We ran harmonic transition-state theory on RPBE//rev-vdW-DF2 on the elementary step AlI3* → AlI2* + I* on IrAl(110) (Al/Ir termination) precovered with 4.9 I nm⁻² (simulation cell of 1.02 nm² in the surface plane) (remark: may be too fast, as any rise to the separated fragments isn't counted; the reactant is unbound in this method, so this means little) and found that its lg(k_fwd/s⁻¹) at 200 °C is 6.8, its lg(k_fwd/s⁻¹) at 300 °C is 7.8 and its lg(k_fwd/s⁻¹) at 400 °C is 8.5.
We ran harmonic transition-state theory on r²SCAN+rVV10//rev-vdW-DF2 on SiHCl3* → SiHCl2* + Cl* on a NiSi(111) slab (Ni/Si-terminated) with a preadsorbed Cp coverage of 1.9 nm⁻² (simulation cell of 1.54 nm² in the surface plane) (remark: the same calculation in rev-vdW-DF2 missed its lab check on clean surfaces' barriers; the surface itself rearranges; the layer rearranges into a higher form than its reference, and a lower one may exist; a lower path, on which other bonds change too, may exist; the saddle is mainly another motion than the bond's breaking) and found that its lg(k_fwd/s⁻¹) at 200 °C is 1.5, its lg(k_fwd/s⁻¹) at 300 °C is 3.3, its lg(k_fwd/s⁻¹) at 400 °C is 4.6, its log10 of the reverse rate constant in s⁻¹ at 300 °C, per site at unit coverages is -12.2 and its log10 of the probability of reaction per impinging gas molecule at 300 °C, provided the layer does not block it is -8.6.
We ran harmonic transition-state theory on rev-vdW-DF2 on the reaction CCCHC(C)O* → CHCC* + CCO* on Al/Cu-terminated η2-CuAl(001) (axes b < c < a) (remark: this method missed its lab check on barriers; the surface itself rearranges; a much lower path may exist) and found that its lg(k_fwd/s⁻¹) at 200 °C is -1.4, its lg(k_fwd/s⁻¹) at 300 °C is 1.3 and its lg(k_fwd/s⁻¹) at 400 °C is 3.3.
When the reaction Al(CH3CH(CH2)CH3)3* + CuI* → Al(CH3CH(CH2)CH3)3I* + Cu* on Al/Cu-terminated θ-CuAl2(101) is calculated with harmonic transition-state theory on r²SCAN+rVV10//rev-vdW-DF2 (remark: the same calculation in rev-vdW-DF2 missed its lab check on barriers; only an estimate, as no saddle converged), the log10 of the forward rate constant in site⁻¹ s⁻¹ at 200 °C and unit coverages is 7.2, the log10 of the forward rate constant in site⁻¹ s⁻¹ at 300 °C and unit coverages is 8.0, the log10 of the forward rate constant in site⁻¹ s⁻¹ at 400 °C and unit coverages is 8.6 and the log10 of the reverse rate constant in s⁻¹ at 300 °C, per site at unit coverages is 10.5.
We ran harmonic transition-state theory on r²SCAN+rVV10//rev-vdW-DF2 on Rh(COD)(Cp)(ads) → Rh(cyclo[CCH2CH2CHCHCH2CH2CH])(Cp)(ads) + H(ads) on Rh(100) (cod: 1,5-cyclooctadiene) (remark: the same calculation in rev-vdW-DF2 missed its lab check on barriers; only an estimate, as no saddle converged) and found that its lg(k_fwd/s⁻¹) at 200 °C is 7.7, its lg(k_fwd/s⁻¹) at 300 °C is 8.5, its lg(k_fwd/s⁻¹) at 400 °C is 9.0 and its log10 of the reaction probability per incident gas molecule at 300 °C is 0.0.
When the reaction CoCp(CO)2* → CoCp(CO)* + CO* on Si-terminated CoSi2(111) precovered with 2.0 (Cp) per nm² (simulation cell of 1.49 nm² in the surface plane) is calculated with harmonic transition-state theory on rev-vdW-DF2 (remark: this method missed its lab check on clean surfaces' barriers; the layer rearranges into a higher form than its reference, and a lower one may exist; the search may have missed a lower arrangement of the layer; may be too fast, as any rise to the separated fragments isn't counted), the lg(k_fwd/s⁻¹) at 200 °C is 5.6, the lg(k_fwd/s⁻¹) at 300 °C is 7.0, the lg(k_fwd/s⁻¹) at 400 °C is 7.9 and the log10 of the probability of reaction per impinging gas molecule at 300 °C, provided the layer does not block it is -1.5.
When the NH3* + Cl* -> NH2* + HCl* step on the Al-terminated NiAl(100) slab is calculated with harmonic transition-state theory on optB88-vdW//rev-vdW-DF2 (remark: the same calculation in rev-vdW-DF2 missed its lab check on barriers; a lower minimum lies just before the saddle; a reactant or product has no intact minimum), the log10 of the forward rate constant in site⁻¹ s⁻¹ at 200 °C and unit coverages is -5.3, the log10 of the forward rate constant in site⁻¹ s⁻¹ at 300 °C and unit coverages is -2.3 and the log10 of the forward rate constant in site⁻¹ s⁻¹ at 400 °C and unit coverages is -0.1.
When the reaction Ir(MeCp)(cod)* → Ir(cod)* + (MeCp)* on Ir(111) precovered with 1.2 (MeCp) per nm² (1.61 nm² cell, cod: 1,5-cyclooctadiene) is calculated with harmonic transition-state theory on r²SCAN+rVV10//rev-vdW-DF2 (remark: the same calculation in rev-vdW-DF2 missed its lab check on clean surfaces' barriers; the path may rise further; only an estimate, as no saddle converged; may be too fast, as any rise to the separated fragments isn't counted), the lg(k_fwd/s⁻¹) at 200 °C is -0.1, the lg(k_fwd/s⁻¹) at 300 °C is 2.1 and the lg(k_fwd/s⁻¹) at 400 °C is 3.6.